Computed values

1. strontium gallate (space group No. 14), free carriers (electrons): HSE06 Seebeck coefficient (1e+18 cm⁻³ doping, 600 K) -458 uV/K, Seebeck coefficient (1e+19 cm⁻³ doping, 600 K) -264 uV/K, Seebeck coefficient (1e+20 cm⁻³ doping, 600 K) -99 uV/K
2. Ba2InGaO5 (space group Imma), holes: r2SCAN + SOC Seebeck coefficient (1e+18 cm⁻³ doping, 600 K) 594 uV/K, Seebeck coefficient (1e+19 cm⁻³ doping, 600 K) 396 uV/K, Seebeck coefficient (1e+20 cm⁻³ doping, 600 K) 198 uV/K, Seebeck coefficient (1e+21 cm⁻³ doping, 600 K) 40 uV/K